* Cr3PdPt12 in P4/mmm: r²SCAN nearest neighbours (Cr–Pt) 2.72 Å, nearest neighbours (Pt–Pt) 2.74 Å, nearest neighbours (Pd–Pt) 2.76 Å